## NiPtCr2O6 (R3)
r2SCAN+U results
remark: the magnetic order is undecided
total magnetic moment per atom: 0.20 μ_B/atom